hydroxyl-terminated hexagonal La$_{2}$O$_{3}$(0001) with a surface OH density of 10.0 nm⁻², surface O atom (bonded to H and 2 La, and to C of the adsorbate; 0.3 Å above the adsorbate-free surface's top heavy atom) beside intact adsorbed acetic acid, surface coverage 0.83 nm⁻² | r2SCAN ΔSCF on r2SCAN+rVV10 geometries (remark: its lab check passed, but had no case like this; one of several forms of this termination; the surface is metastable, as it has a lower form; the substrate's O line converged slowly; at best metastable, as a reacted form is lower; a bond of the surface opens; a little less sure, as it converged slowly) | O 1s BE shift from the substrate signal: 4.02 eV | final-state contribution to the O 1s core-level shift relative to the substrate peak: 1.51 eV
cadmium telluride (CdTe), cadmium-site palladium, total magnetic moment 2 μB for q = 0 and 1 μB for q = -1 | HSE06 | mass-weighted atomic displacement between the relaxed 0 and -1 charge states: 4.97 amu^½ Å | maximum atomic displacement between charge states 0 and -1: 0.15 Å
amorphous In-Ga-Zn-O (In:Ga:Zn = 1:4:1), O atom (bonded to 1 In and 2 Ga; 3.61 Å from the defect) at an O vacancy holding one H (charge +1; as H on metal; the missing O was bonded to 1 In and 2 Ga; nearest metals Ga at 2.0 Å, In at 2.1 Å, Ga at 2.2 Å, Ga at 3.1 Å and In at 3.6 Å) | r²SCAN (remark: not checked against measurements; a learned potential made the glass; without the cell's charged background, about 0.2 eV higher per unit of positive charge; with the core hole its sign may differ) | O 1s binding energy shift without final-state effects, relative to the O average in the defect-free film: -0.31 eV | initial-state O 1s core-level binding energy shift relative to the same atom in the defect-free structure: -0.26 eV
the gas-phase oxidative addition NbCp(CO)3 + CH4 → NbH(CH3)Cp(CO)3 | transition-state theory with Eckart tunneling on r2SCAN-D4//ωB97X-D3(BJ) (remark: the same calculation in ωB97M-V missed its lab check on rates; part of the path wasn't followed, so the barrier may be higher; may be far slower at low pressure) | base-10 logarithm of the limiting high-pressure rate constant k$_{∞}$ in cm³ molecule⁻¹ s⁻¹ at 100 °C: -20.6 | base-10 logarithm of the limiting high-pressure rate constant k$_{∞}$ in cm³ molecule⁻¹ s⁻¹ at 200 °C: -19.0 | base-10 logarithm of the limiting high-pressure rate constant k$_{∞}$ in cm³ molecule⁻¹ s⁻¹ at 300 °C: -17.8 | base-10 logarithm of the limiting high-pressure rate constant k$_{∞}$ in cm³ molecule⁻¹ s⁻¹ at 400 °C: -17.0
cubic yttria, phosphorus hopping between interstitial positions, path: the lowest for long-range travel, charge -1 | r²SCAN (remark: not checked against measurements) | diffusion energy barrier: 1.16 eV
β-Si3N4(0001) with 6.0 NH2 and 6.0 NH per nm², band of the Si-Cl stretch of Cl bonded to Si (one mode per cell) at the reacting site after the step N-H* + SiMe3Cl → N-SiMe2Cl* + CH4, 1.5 nm² cell | PBEsol (remark: not checked against measurements; the product may have lower forms; less sure, as it couples to atoms that were held; rough, from few k-points) | sum of the two in-plane components of the infrared intensity per cell: 88 km/mol
Ni(CH2CHCH2)Cp adsorbed on Ni/Si-terminated NiSi(111) precovered with 1.7 CH2CHCH2 per nm², periodic surface cell of 1.16 square nanometres | RPBE//rev-vdW-DF2 (remark: the same calculation in rev-vdW-DF2 missed its lab check on clean surfaces) | energy of formation relative to gaseous CpNi(C3H5): -0.27 eV
adsorbed Ag monomer at a type-B step (triangular microfacet) on Zn(0001) | transition-state theory on PBEsol with r2SCAN+rVV10's prefactor (remark: the same calculation in r2SCAN+rVV10 missed its lab check on barriers; only a scale, as the barrier is under 3 kT) | Γ$_{hop}$ per path on the terrace at 25 °C: 8.8e+11 s⁻¹ | Γ$_{hop}$ per path on the terrace at 100 °C: 9.5e+11 s⁻¹ | Γ$_{hop}$ per path on the terrace at 250 °C: 1e+12 s⁻¹ | Γ$_{hop}$ per path on the terrace at 400 °C: 1.1e+12 s⁻¹
bimolecular gas-phase exchange HfI$_{4}$ + Zn(C$_{2}$H$_{5}$)$_{2}$ → Hf(C$_{2}$H$_{5}$)I$_{3}$ + Zn(C$_{2}$H$_{5}$)I | r2SCAN-D4//ωB97X-D3(BJ) (remark: not checked against measurements) | enthalpy of reaction at 298 K: -7.7 kJ/mol
amorphous In-Ga-Zn oxide (In:Ga:Zn = 1:1:2), Ga atom (bonded to 4 O at 1.80 to 1.91 Å), defect-free, quenched sample 7 | r2SCAN with semicore states (remark: such values missed their lab check; a learned potential made the glass; the sign means little, as η is near 1) | quadrupole interaction constant C_Q of the ⁷¹Ga nucleus: -20.5 MHz
layer of (100)-oriented o-Hf$_{0.5}$Zr$_{0.5}$O$_{2}$ with an amorphous Al$_{2}$O$_{3}$ underlayer, Zr atom (bonded to 6 O at 2.12 to 2.29 Å; 2.1 Å from the defect's centre; 1.4 Å into the orthorhombic Hf0.5Zr0.5O2 from the interface) at an O vacancy (charge -1; spin moment 1 μB; at the interface) in a stack | r2SCAN ΔSCF on HSE06 geometries (remark: atoms' shifts narrowly missed their lab check; one small model of the interface; the alloy is an ordered stand-in; the mean of any spin-split line) | Zr 3d core-level binding-energy shift relative to the mean line inside the defect-free orthorhombic Hf$_{0.5}$Zr$_{0.5}$O$_{2}$: -2.12 eV
fluorinated m-ZrO$_{2}$($\bar{1}$11) with 18.0 F/nm², ligand transfer F* + SiCl(CH3)3 → Cl* + SiF(CH3)3, which hands Cl to a top Zr atom (originally bonded to 5 F and 3 O), in-plane supercell area: 1.33 nm2 | transition-state theory on ωB97M-V//r2SCAN+rVV10 (remark: r2SCAN+rVV10 missed its lab check on barriers; a lower path may exist; the products lie above the transition state; the starting site has a lower form; the surface is metastable, as it has a lower form) | log10 of the rate in s⁻¹ at which a free site reacts over the barrier with the gas at 1 Torr, 150 °C: -6.3 | log10 of the rate in s⁻¹ at which a free site reacts over the barrier with the gas at 1 Torr, 250 °C: -5.1 | log10 of the rate in s⁻¹ at which a free site reacts over the barrier with the gas at 1 Torr, 350 °C: -4.3 | log10 of the first-order rate constant in s⁻¹ for reaction of the adsorbed reactant at 150 °C: -1.9 | log10 of the first-order rate constant in s⁻¹ for reaction of the adsorbed reactant at 250 °C: 0.6 | log10 of the first-order rate constant in s⁻¹ for reaction of the adsorbed reactant at 350 °C: 2.3
gaseous Si(OMe)2(OiPr), name: isopropoxodimethoxosilicon | G0W0@ωB97X-D3(BJ)//ωB97X-D3(BJ) (remark: not checked against measurements) | IE of occupied level 25, numbered from the top with degenerate levels merged: 31.5 eV
the reaction CH2CHCCH* → CHCHCCH* + H* on Rh(100) | rev-vdW-DF2 (remark: not checked against measurements) | Δ$_{r}$E for separately adsorbed species: -0.12 eV
Si–Si bond scission in Si(SiH$_{3}$)$_{2}$F-SiH$_{3}$ (Si cluster model) by aqueous F⁻ in the presence of NH$_{4}$⁺, 3 extra explicit H2O, [preassociated etchant] = 1 M, associative mechanism | ωB97M-V/C-PCM//B3LYP-D4 (remark: this method missed its lab check; the change with temperature is unreliable; B3LYP-D4 and ωB97M-V disagree, so the saddle may be misplaced) | decadic logarithm of the Eyring–Polanyi rate per bond in s⁻¹ at 80 °C with the pre-formed etchant complex at 1 mol dm⁻³: 0.2
short-circuited RuO$_{2}$(101)/wz-AlN(0001)/RuO$_{2}$(101) heterostructure with each electrode terminated by its O plane, 8 cation planes thick, rutile RuO2 strained to fit the film, single domain, polarized from bottom to top, with one N moved from the film's outermost layer into the electrode at the bottom interface, one per 50 Å², neutral cell | r2SCAN+rVV10 (remark: not checked against measurements; an electrode reconstructed; the vacancy moved or changed its form; the defect may be spread over several sites) | distance from the vacancy to the nearest Ru atom after relaxation: 1.96 Å | distance from the vacancy to the nearest O atom after relaxation: 0.75 Å | distance from the vacancy to the nearest N atom after relaxation: 2.44 Å | distance from the vacancy to the nearest Al atom after relaxation: 2.54 Å | optimized distance between the moved N and the nearest Ru atom: 1.76 Å | optimized distance between the moved N and the nearest O atom: 2.57 Å
Al$_{3}$Ir in P6$_{3}$/mmc, free-standing (0001) slab, 3.1 nm thick,, conduction along [1$\bar{1}$00] at 300 K, slab of 24 atomic layers cleaved to leave Al 1.32 Å above the underlying Al/Ir plane on each face | RPBE on rescaled r2SCAN geometries (remark: not checked against measurements) | ballistic conductance per unit width: 12.2 G₀/nm | ballistic electrical conductance divided by cross-section area: 0.301 ×10¹⁵ S/m² | (G$_{bal}$/A)/(G$_{bal}$/A)_bulk: 1.18 | CRTA conductivity divided by the bulk value at identical τ: 1.24 | relative contribution of the majority spin channel to the total ballistic conductance: 58 %
Si dangling bond (backed by three Si) with added F near the interface of SiO2 on Si0.75Ge0.25(001) strained to Si, z = 0.8 Å into Si$_{0.75}$Ge$_{0.25}$, with z = 0 at interface 2 | HSE06 (remark: one site in one model; shallow levels aren't counted; a lower structure may be missing) | q (E$_{VBM}$ ≤ E$_{F}$ ≤ E$_{CBM}$, Si$_{0.75}$Ge$_{0.25}$): 0.00 e
aqueous [Bi(NH2OH)2(H2O)6]³⁺, distorted dodecahedral, singlet, ligand bound by 2 O on N, protonated at amine N ×2; ligand, in any protonation state: hydroxylamine | ωB97M-V/SMD//B3LYP-D4 with no outer waters | lowest Wiberg bond order from Bi to the ligand's O on N: 0.41 | highest Wiberg bond order from Bi to the ligand's O on N: 0.47 | lowest Bi–OH2 Wiberg bond index: 0.13 | maximum Bi–OH₂ Wiberg bond index: 0.24
Pt at the Cu(111)/3C-SiC(111) coincidence interface with Si-terminated SiC, 0.72 nm² of interface per solute atom, surface cell ratio 13:9, relative rotation 13.9°, residual SiC strain -1.4% / -1.4% | r²SCAN (remark: this method missed its lab check; an idealized interface, with no sites tried inside the SiC; the conductor would break within itself first) | effect of solute on work of separation, per solute atom, Rice-Wang (positive = cohesion-enhancing, negative = embrittling), Cu-side fracture surface carrying the solute: 0.34 eV | W$_{sep}$(segregated) − W$_{sep}$(clean), solute on the Cu free surface: 0.08 J/m²
amorphous In-Ga-Zn-O (In:Ga:Zn = 2:1:3), O atom (bonded to 2 In and 1 Zn; to 2 In and 2 Zn without the defect; 3.75 Å from the defect) at interstitial H (charge -1; as a hydroxyl; nearest metals Zn at 2.1 Å, Zn at 2.3 Å, Zn at 2.4 Å, In at 2.5 Å and In at 2.7 Å) | r²SCAN (remark: not checked against measurements; a learned potential made the glass; the structure isn't a minimum in HSE06; metals trap two of the electrons, and in HSE06 such forms are almost never as stable as charge +1; includes a lasting rearrangement of the glass; without the cell's charged background, about 0.2 eV higher per unit of positive charge; with the core hole its sign may differ) | O 1s binding energy shift without final-state effects, relative to the O average in the defect-free film: -0.39 eV | initial-state O 1s core-level binding energy shift relative to the same atom in the defect-free structure: -0.23 eV
hydroxyl-terminated α-Al$_{2}$O$_{3}$(0001) at a bridging OH coverage of 15.3 nm⁻², C atom (in a molecule with no bond to the surface; bonded to 2 O and C) of intact adsorbed tBuCOOH, surface coverage 0.73 nm⁻² | r2SCAN on r2SCAN+rVV10 geometries (remark: less sure, as electrons probably drifted into a level that the hole pulls down) | QTAIM charge of C in the presence of the core hole, including the hole's charge: 0.47 e | extra electrons in the adsorbate's Bader volumes with the core hole relative to the ground state (overestimate of charge transfer): 0.12
bilayer of one H-MoTe$_{2}$ layer on one polar CuGaP$_{2}$Se$_{6}$ layer, √3×√3 on 1×1 cells, rotated by 30°, the polar layer strained to fit, the polar layer's dipole towards H-MoTe2, which lies on its side with the Cu | rev-vdW-DF2 (remark: not checked against measurements; the polarity is only the starting one, as the polar layer doesn't keep both; sensitive to the choice of valence shells) | interlayer binding energy: 22.13 meV/Å^2 | interlayer spacing d (between the facing atomic planes): 3.330 Å
a Ge vacancy near the interface of GeO2 on Ge(001), 2.1 Å into the Ge from interface 1, at a site bonded to 4 Ge | HISS (remark: one site in one model; one charge is only metastable; includes a wider rearrangement of the stack; its rebonding leaves an atom further out short of a bond; not converged with the cell's size; the same calculation in HSE06 missed its lab check) | Fermi energy relative to the Ge VBM at which charge states -3 and -4 are equally stable: 0.94 eV